In2Te, (100)-cut slab, about 9 Å thick, with Tl for the outermost In / SOGGA / WF: 3.54 eV
Ca2Pd [P-62m], (10-10) surface plane, 13.6 Å film / r2SCAN / WF: 2.59 eV